[SevenNet-l3i5 (machine-learned potential)] NbCr2C2 in R-3m, No. 166, uniaxial [1-100] strain of +1.5% (remark: without LO-TO splitting): top zone-centre optical mode = 689 cm^-1